Computed values

crystal, space group, theory, remark, net magnetization [μB per atom]
HfTa3Mn3Fe4Zn, P3m1, r2SCAN, the magnetic order is undecided, 0.72
rock-salt CoO, Fm-3m, HSE06, -, 0.00
Yb3MnAsF5, P6_3mc, r2SCAN+U, -, 0.00
ZrCo3Ga2, P-3m1, r2SCAN, -, 0.00